{"compound": "SrMgTiPt2", "space_group": "I-4m2", "system": "(100) surface, 4.3 Å film", "method": "DFT-r2SCAN", "mean density of states in a window of roughly ±0.2 eV centred on E_F [states/eV per atom]": 0.999}
{"compound": "La2IrPt3Ga4", "space_group": "P-4m2", "system": "neutral La vacancy, 30-atom cell", "method": "DFT-r2SCAN", "avg. 1NN radial relaxation around the defect (+ outward, − inward) [Å]": -0.024, "max. displacement of host atoms [Å]": 0.074}
{"compound": "InMnF3(100) surface", "space_group": "C2/m, #12", "system": "thickness t = 21.6 Å", "method": "HISS", "remark": "not the ground state", "maximum local spin moment [μ_B]": 4.416}
{"compound": "Sc4Ge2O", "space_group": "I4/mmm", "method": "DFT-r2SCAN", "calculated bandgap energy [eV]": 0.00}
{"compound": "Nb4AgSnC2(11-20) surface", "space_group": "P-6m2, #187", "system": "thickness t = 6.3 Å", "method": "DFT (LDA)", "calculated bandgap energy [eV]": 0.00}
{"compound": "BaGeAs2(110) surface", "space_group": "I-42d, #122", "system": "thickness t = 10.5 Å", "method": "DFT-r2SCAN", "ionization energy [eV]": 4.15}
{"compound": "ZrRu17", "space_group": "P-6m2, #187", "system": "far configuration", "method": "PET-OMAD-S (machine-learned potential)", "pair interaction energy (negative = attractive) [eV]": 0.099}
{"compound": "CrRh3(111) surface", "space_group": "Pm-3m, #221", "system": "thickness t = 4.3 Å", "method": "PBEsol+SOC", "remark": "doubtful", "mean density of states in a window of roughly ±0.2 eV centred on E_F [states/eV per atom]": 1.550}
{"compound": "YHfIr2", "space_group": "P4/mmm", "system": "Nb substituting for Hf, 1 in 8", "method": "DFT-r2SCAN", "unit-cell edge length a [Å]": 3.204, "average nearest-neighbor distance at the 8-coordinate dopant site [Å]": 2.734, "ΔV/V (per-atom volumes) [%]": -0.246}
{"compound": "Nb2W5C2N5", "space_group": "P-6m2", "system": "P substituting for N (site 3 of 3), 20% P", "method": "DFT-r2SCAN", "unit-cell edge length a [Å]": 2.950, "c-axis lattice parameter [Å]": 20.46, "average nearest-neighbor distance at the 6-coordinate dopant site [Å]": 2.412, "ΔV/V (per-atom volumes) [%]": 5.373}
{"compound": "Zr3Pt2NiAl3", "space_group": "P-62m", "method": "MACE-MPA-0 (machine-learned potential)", "cell volume per atom [Å^3/atom]": 17.3}
{"compound": "Au3Ag2", "space_group": "P4/m", "system": "neutral Au vacancy (next to 8 Ag and 4 Au), 30-atom cell", "method": "DFT-HSE06", "mean density of states in a window of roughly ±0.4 eV centred on E_F [states/eV per atom]": 0.229}
{"compound": "Cd3HgSe2Te2", "space_group": "Amm2, #38", "system": "neutral point defect Se_Hg, 32-atom cell, μ_i = μ_i(pure element)", "method": "SevenNet-0 (machine-learned potential)", "E_form [eV]": 0.86}
{"compound": "Pb3Se2Te", "space_group": "P-3m1", "system": "(11-20) surface, 8.8 Å film", "method": "PET-OMat-S (machine-learned potential)", "E_surf [J/m2]": 0.22}
{"compound": "BaCuSb(11-20) surface", "space_group": "P63/mmc, #194", "system": "thickness t = 9.1 Å", "method": "PET-OMat-S (machine-learned potential)", "E_surf [J/m2]": 0.59}
{"compound": "Mg3Y2Sc", "space_group": "P4/mmm", "system": "(110) surface, 10.4 Å film", "method": "PET-OMAD-S (machine-learned potential)", "E_surf [J/m2]": 0.94}
{"compound": "MgIn2(10-10) surface", "space_group": "P-62m, #189", "system": "thickness t = 4.8 Å", "method": "DFT-PBEsol", "remark": "doubtful", "mean density of states in a window of roughly ±0.2 eV centred on E_F [states/eV per atom]": 0.552}
{"compound": "LiAg3Hg2Si2Se8", "space_group": "P1", "method": "DFT-HSE06", "calculated bandgap energy [eV]": 1.22}
{"compound": "beta-MgMoO4", "space_group": "C2/m", "system": "Au substituting for Mg (site 2 of 2), 1 in 4", "method": "EV93", "total spin magnetic moment of the cell [μ_B]": 1, "maximum local spin moment [μ_B]": 0.525}
{"compound": "AuAg6In2", "space_group": "C2/m", "method": "DFT (LDA)", "cell volume per atom [Å^3/atom]": 17.2}
{"compound": "ε-CoSi", "system": "point defect Au_Si, site fraction 1/16", "method": "DFT-PBEsol", "remark": "doubtful", "total spin magnetic moment of the cell [μ_B]": 1.039}
{"compound": "CsPbTlBr6", "space_group": "P312, #149", "method": "HSEsol+SOC", "calculated bandgap energy [eV]": 2.20}
{"compound": "InBiO2", "space_group": "R-3m, #166", "method": "DFT-PBEsol", "remark": "doubtful", "mean density of states in a window of roughly ±0.4 eV centred on E_F [states/eV per atom]": 0.201}
{"compound": "ordered In0.5Ga0.5Sb(110) surface", "space_group": "Pmc21, #26", "system": "thickness t = 3.9 Å", "method": "DFT (LDA)", "remark": "doubtful: it includes the strain energy of another functional's geometry", "E_surf [J/m2]": 0.45}
{"compound": "Cd2Zn3S5", "space_group": "Cm", "method": "r2SCAN0", "calculated maximum gap around the Fermi energy [eV]": 3.588, "calculated HOMO-LUMO gap [eV]": 3.588}
{"compound": "LiLa2FeO6", "space_group": "R-3, #148", "system": "point defect Ge_Fe, site fraction 1/4", "method": "DFT-HSE06", "remark": "not the ground state", "calculated maximum gap around the Fermi energy [eV]": 2.513, "calculated HOMO-LUMO gap [eV]": 0.000, "total spin magnetic moment of the cell [μ_B]": 10, "maximum local spin moment [μ_B]": 2.681}
{"compound": "Cd3STe2", "space_group": "P1, #1", "system": "point defect Sb_Te (site 2 of 4), site fraction 1/8", "method": "MACE-MPA-0+D3(BJ) (machine-learned potential)", "substitutional energy [eV]": 1.30}
{"compound": "Sr2ScSbO6", "space_group": "C2/m, #12", "system": "point defect Sn_Sb, site fraction 1/4", "method": "WC", "remark": "doubtful: it includes the strain energy of another functional's geometry", "substitutional energy [eV]": 1.18}
{"compound": "IrNi(10-10) surface", "space_group": "R-3m, #166", "system": "thickness t = 3.8 Å", "method": "vdW-DF", "mean density of states in a window of roughly ±0.2 eV centred on E_F [states/eV per atom]": 1.996, "near-E_F spin polarization [%]": -28.01, "maximum local spin moment [μ_B]": 0.611}
{"compound": "TaNbWMo", "space_group": "Cmm2, #35", "system": "neutral point defect Nb_Mo, 36-site supercell", "method": "DFT-HSE06", "remark": "doubtful", "mean density of states in a window of roughly ±0.4 eV centred on E_F [states/eV per atom]": 0.613}
{"compound": "Zn2Ga4SeS7", "space_group": "Pm, #6", "method": "HSE06+D3(BJ)", "calculated bandgap energy [eV]": 0.72}
{"compound": "Ca2MnTaO6", "space_group": "P21/m, #11", "system": "neutral point defect V_Ta, 40-site supercell", "method": "DFT-PBEsol", "mean density of states in a window of roughly ±0.4 eV centred on E_F [states/eV per atom]": 0.149, "near-E_F spin polarization [%]": 99.61, "total spin magnetic moment of the cell [μ_B]": 11, "maximum local spin moment [μ_B]": 2.504}